With DFT (PBEsol), we obtain for perovskite CdHfO3 (stress-free, space group R3c, pseudocubic axes a ≤ b ≤ c) (remark: not checked against measurements) a mean polar displacement of Hf along a of 0.083 Å, a mean polar displacement of Hf along b of 0.083 Å, a mean polar displacement of Hf along c of 0.083 Å and an ionic polarization from formal charges of 39.4 μC/cm².
Calculations on a perovskite (SrHfO3)_8 cell with 1 H inserted interstitially and Ga occupying 1 of the Hf positions (most stable configuration found, fully relaxed, P1 symmetry, pseudocubic a ≤ b ≤ c) with DFT (PBEsol) (remark: not checked against measurements; includes local shifts around the defects) yield a mean polar displacement of Hf along a of 0.001 Å, a mean polar displacement of Hf along b of 0.003 Å, a mean polar displacement of Hf along c of 0.017 Å and an ionic polarization from formal charges of 1.6 μC/cm².